perovskite ScCrO3
functional: r2SCAN+DMFT at 600 K with no U on the anions
absorption coefficient at 633 nm by DMFT: 0.0 per μm